Computed values

We ran r²SCAN on copper diselenite [#60] and found that its energy of formation is -0.74 eV per atom. We ran r²SCAN on ScTiCu4GaAl [#123] and found that its energy of formation is -0.37 eV per atom. We ran HSE on NaIrPbH6 [F-43m] and found that its calculated least direct gap is 2.96 eV, its calculated band gap with spin-orbit coupling is 2.81 eV and its calculated least direct gap with spin-orbit coupling is 2.90 eV. We ran r²SCAN on Sc2IrIn [#123] and found that its states at Fermi level with spin-orbit coupling is 0.51 per eV per atom.